Formula, Space group, System, Theory, Remark, ΔE_sub [eV]
tetragonal intermetallic YCu₄Al₂, #139, "substitutional Ni impurity at the Cu site, 1 in 16", mBEEF, doubtful: it includes the strain energy of another functional's geometry, -0.2
In4N2PSb, Amm2, "Ru substituting for Sb, 1 in 4", r²SCAN, -, 0.1
BeCu2SnTe4, I-4, "S substituting for Te, 1 in 16", PET-MAD-S 1.6+D3(BJ) (machine-learned potential), -, -0.6
monoclinic Sb₂AsS₂, #12, "substitutional Ru impurity at the S site (3-fold site), 1 in 12", r2SCAN+rVV10, -, 2.8